We ran WC on a neutral phosphorus vacancy (V$_{P}$) (next to 3 Al and 1 Ga) in trigonal Al$_3$Ga$_2$InP$_6$ [P31m, no. 157] (periodic cell with 36 atoms) and found that its calculated largest energy gap near the Fermi level is 0.902 eV and its calculated HOMO-LUMO gap is 0.000 eV.